the aqueous reaction H2SO4 + Ta(O)(OH)2(OTa(O)(OH)2) → Ta(O)(OH)2(OS(O)2(OH)) + Ta(O)(OH)3, undissociated molecules at 1 mol/L in pure water, no explicit solvent; PBE0-D3(BJ)/SMD//B3LYP-D4 (remark: checked against only a few measurements); change in Gibbs energy on reaction at 25 °C: -10.0 kJ/mol
rocksalt-structured MgO/CaO superlattice with (110) interfaces, 2 and 2 cation planes in turn, stress-free, space group Pmmn, pseudocubic axes a ≤ b, single domain at 0 K and fixed strain; LDA (remark: not checked against measurements; r2SCAN+rVV10 misses the rise in permittivity seen in real (Be,Mg)O films); dielectric constant κ normal to the layers, averaged over the field range ±1 MV/cm: 12.1; out-of-plane ΔP at E = 1 MV/cm: 0.98 μC cm⁻²; stored energy density at an out-of-plane field of 1 MV/cm: 0.49 J/cm³